Task: estimate the PET-MAD-S 1.6 (machine-learned potential) result for Ba2LaPt3Sn3 (R32).
Answer: formation energy from the elements -0.9 eV per atom

Task: estimate the SevenNet-0 (machine-learned potential) result for AgCsMgTe2 (Cmme, no. 67).
Answer: formation energy from the elements -0.8 eV per atom

Task: estimate the HSE06+D3(BJ) result for HfSe8Sn2Zr (P-1, no. 2).
Answer: formation energy from the elements -0.9 eV per atom

Q: What does r2SCAN meta-GGA give for TaNiGa (F-43m)?
A: The formation energy from the elements is -0.4 eV per atom.

Task: estimate the DFT (PBEsol) result for AlIn7Sb8 (R3m, no. 160).
Answer: formation energy from the elements -0.1 eV per atom

Task: estimate the PET-OMat-S (machine-learned potential) result for Se2SnTe2Zr (P3m1, no. 156) (remark: doubtful: it includes the strain energy of another functional's geometry).
Answer: formation energy from the elements -0.6 eV per atom

Task: estimate the DFT (PBEsol) result for CuPbSc (F-43m, no. 216).
Answer: formation energy from the elements -0.4 eV per atom

Task: estimate the DFT (PBEsol) result for Ge3Si2Sn5 (R3m, no. 160).
Answer: formation energy from the elements 0.1 eV per atom

Task: estimate the r2SCAN+SOC result for La2LiNaS2Se4Sr2 (Amm2, no. 38) (remark: doubtful: it includes the strain energy of another functional's geometry).
Answer: formation energy from the elements -2.1 eV per atom

Q: What does HSE06 hybrid DFT give for AgPd4Pt4 (I4/mmm, no. 139)?
A: The formation energy from the elements is 0.0 eV per atom.

Task: estimate the r2SCAN+SOC result for Au8HfZr3 (Immm, no. 71).
Answer: formation energy from the elements -0.7 eV per atom

Q: What does r2SCAN meta-GGA give for Sr2CaAl3 (P4/mmm)?
A: The formation energy from the elements is -0.1 eV per atom.

Q: What does rVV10 give for MoO4S4W3 (Pm, no. 6)?
A: The formation energy from the elements is -1.4 eV per atom.

Task: estimate the optB86b-vdW result for AlCuTi (Imma, no. 74) (remark: doubtful: it includes the strain energy of another functional's geometry).
Answer: formation energy from the elements -0.3 eV per atom

Task: estimate the DFT-LDA result for sodium indate (NaInO2) (I-42d, no. 122) (remark: doubtful: it includes the strain energy of another functional's geometry).
Answer: formation energy from the elements -1.8 eV per atom

Task: estimate the DFT (PBEsol) result for AsLu2Te (R3m, no. 160).
Answer: formation energy from the elements -1.4 eV per atom

Q: What does MACE-MPA-0 (machine-learned potential) give for CoGaLa2Sb (P4/mmm, no. 123)?
A: The formation energy from the elements is -0.7 eV per atom.

Q: What does WC give for Ca2Ni3 (P-3m1, no. 164) (remark: doubtful: it includes the strain energy of another functional's geometry)?
A: The formation energy from the elements is -0.1 eV per atom.

Q: What does r2SCAN+D3(BJ) give for AgAuS (P2_1/m, no. 11)?
A: The formation energy from the elements is -0.1 eV per atom.

Q: What does r2SCAN-L give for Cl2F4K2Pt (I4/mmm, no. 139)?
A: The formation energy from the elements is -1.9 eV per atom.

Task: estimate the DFT (PBEsol) result for AlAs4In5P2 (R3, no. 146).
Answer: formation energy from the elements -0.2 eV per atom

Task: estimate the r2SCAN meta-GGA result for AuO2Sc (R-3m, no. 166).
Answer: formation energy from the elements -2.5 eV per atom

Task: estimate the SevenNet-l3i5 (machine-learned potential) result for vanadium disulfide (VS2) (P6_3mc, no. 186) (remark: doubtful: it includes the strain energy of another functional's geometry).
Answer: formation energy from the elements -0.8 eV per atom

Task: estimate the r2SCAN+rVV10 result for VCr2Co6Al3 (Immm).
Answer: formation energy from the elements -0.3 eV per atom